Calculated properties

According to rev-vdW-DF2, CH on I/Ir(111) at an I precoverage of 5.8 atoms/nm² (1.03 nm² of surface per periodic cell) has a minimum adsorbate–surface C–Ir distance of 1.99 Å and a r(C–H) within the adsorbate of 1.10 Å.